Q: What does PBE give for MnFeCo2 (P4/mmm, No. 123)?
A: The lowest q = 0 optical phonon frequency ν_opt (minus sign if imaginary) is 198.0 cm^-1.

Q: What does Stillinger-Weber (force field) give for Cd5ZnS5Se (P2, No. 3)?
A: The lowest q = 0 optical phonon frequency ν_opt (minus sign if imaginary) is 100.4 cm^-1.

Task: estimate the PET-OMat-S (machine-learned potential) result for MoPtSi (F-43m, No. 216).
Answer: lowest q = 0 optical phonon frequency ν_opt (minus sign if imaginary) 188.7 cm^-1

When HfSe2 (P-3m1) is measured, the electronic permittivity is 8.05 (in the basal plane, infrared reflectivity) and the refractive index is 2.84 (at 589 nm, only one index listed).
Q: What does PBE+D3(BJ) give for 1T-hafnium(IV) selenide (P-3m1, No. 164)?
A: The lowest q = 0 optical phonon frequency ν_opt (minus sign if imaginary) is 94.56 cm^-1, the direction-averaged optical dielectric constant is 12.82 and the n_avg (long-wavelength limit, mean over directions) is 3.581.

Task: estimate the SevenNet-l3i5 (machine-learned potential) result for Co3Pb2S2 (R-3m, No. 166).
Answer: lowest q = 0 optical phonon frequency ν_opt (minus sign if imaginary) -50.46 cm^-1

Task: estimate the PBEsol result for wurtzite indium(III) nitride (+0.5% biaxial strain in the (11-20) plane).
Answer: lowest q = 0 optical phonon frequency ν_opt (minus sign if imaginary) 82.99 cm^-1

Q: What does PET-MAD-S 1.6 (machine-learned potential) give for Tl2TeCl6 (Fm-3m) (-2% uniaxial strain along [001])?
A: The lowest q = 0 optical phonon frequency ν_opt (minus sign if imaginary) is -43.90 cm^-1.

Task: estimate the PET-OMat-S (machine-learned potential) result for an atomically thin sheet of HfTe2 (hafnium(IV) telluride).
Answer: lowest q = 0 optical phonon frequency ν_opt (minus sign if imaginary) 61.32 cm^-1

Task: estimate the r2SCAN result for wurtzite GaN (P63mc).
Answer: lowest q = 0 optical phonon frequency ν_opt (minus sign if imaginary) 136.7 cm^-1

Q: What does r2SCAN give for InAlAsSb (P3m1, No. 156)?
A: The lowest q = 0 optical phonon frequency ν_opt (minus sign if imaginary) is 46.41 cm^-1.

Task: estimate the PBE result for MgZnO2 (R-3m, No. 166) (+2% biaxial strain in the (0001) plane).
Answer: lowest q = 0 optical phonon frequency ν_opt (minus sign if imaginary) 141.5 cm^-1, direction-averaged optical dielectric constant 4.158, n_avg (long-wavelength limit, mean over directions) 2.039 and ne − no -0.032

Task: estimate the PBEsol result for NaSi2N3 (Cmc21, No. 36) (-1.6% uniaxial strain along [010]).
Answer: lowest q = 0 optical phonon frequency ν_opt (minus sign if imaginary) 201.2 cm^-1, direction-averaged optical dielectric constant 4.198 and n_avg (long-wavelength limit, mean over directions) 2.049

Task: estimate the PBEsol result for PdPt2 (P-3m1).
Answer: lowest q = 0 optical phonon frequency ν_opt (minus sign if imaginary) 72.36 cm^-1

Q: What does PBEsol give for Sc2InAlN4 (R-3m, No. 166)?
A: The lowest q = 0 optical phonon frequency ν_opt (minus sign if imaginary) is 118.9 cm^-1, the direction-averaged optical dielectric constant is 8.518, the n_avg (long-wavelength limit, mean over directions) is 2.918 and the ne − no is -0.038.

Q: What does PET-MAD-S 1.6 (machine-learned potential) give for an atomically thin sheet of Sb2Se3 (antimony(III) selenide)?
A: The lowest q = 0 optical phonon frequency ν_opt (minus sign if imaginary) is 48.01 cm^-1.

Task: estimate the SevenNet-l3i5 (machine-learned potential) result for CuZnO2 (P3m1, No. 156).
Answer: lowest q = 0 optical phonon frequency ν_opt (minus sign if imaginary) 64.55 cm^-1